| Formula | Case | Functional | Longitudinal bulk acoustic wave velocity along the c axis, open circuit [km/s] |
|---|---|---|---|
| wurtzite Al<sub>0.75</sub>Sc<sub>0.25</sub>N with carbon and oxygen impurities occupying 2.08% and 2.08% of the anion sublattice, respectively | stress-free, one quasi-random Al36Sc12CN46O cell | HSE06 | 9.28 |